First-principles data

1. B2AlAsSb2 (P3m1): PBE0 computed largest energy gap near the Fermi level 1.971 eV, computed energy separation between the highest filled and lowest empty states 1.971 eV